First-principles data

Q: What does DFT-PBEsol give for ZrNbAlC (zirconium niobium aluminum carbide) (No. 186)?
A: The ΔH_f is -0.66 eV per atom.

Task: estimate the DFT-r2SCAN result for PBiO5 (No. 15).
Answer: ΔH_f -1.57 eV per atom

Task: estimate the SOGGA result for LaHf2Zn3In6 (C2/m).
Answer: ΔH_f -0.25 eV per atom

Task: estimate the PET-OMAD-S (machine-learned potential) result for HfSiC2 (No. 31).
Answer: ΔH_f -0.25 eV per atom